First-principles data

Task: estimate the vdW-DF3-opt2 result for a sheet of ZrSSe (P2/m) (2 layers).
Answer: theoretical direct band gap 0.601 eV

Task: estimate the rMS-RPBEl result for substitutional Ag on the Ni site (Ag_Ni) in NiV (P4/nmm) (1 out of 16) (remark: doubtful: it includes the strain energy of another functional's geometry).
Answer: ΔE_sub 1.53 eV

Task: estimate the DFT-HSE06 result for the (110) surface of Zr5Ru4Cu (P4/mmm) (9.1 Å film) (remark: doubtful: it includes the strain energy of another functional's geometry).
Answer: surface energy σ 2.19 J/m^2

Q: What does DFT-r2SCAN give for a neutral Sc-on-Mg antisite (Sc_Mg) (next to 4 Mg and 4 Zn) in ZnScMg2 (F-43m) (supercell size: 32 atoms, reference: pure elements)?
A: The defect formation energy is -0.10 eV.

Task: estimate the r2SCAN+D3(BJ) result for a nanosheet of GaTe (gallium monotelluride) (R-3m) (1-layer).
Answer: EA 3.68 eV

Q: What does DFT-r2SCAN give for Ta3Mo (I4/mmm)?
A: The density of states within about 0.2 eV of the Fermi energy is 1.006 states/eV per atom.

Task: estimate the DFT-r2SCAN result for the (010) facet of AlIn2Sb3 (Cm) (5.8 Å slab) (remark: doubtful: it includes the strain energy of another functional's geometry).
Answer: surface energy σ 0.20 J/m^2

Task: estimate the DFT-HSE06 result for Zr4Hf4Sc3 (Immm).
Answer: density of states within about 0.4 eV of the Fermi energy 0.996 states/eV per atom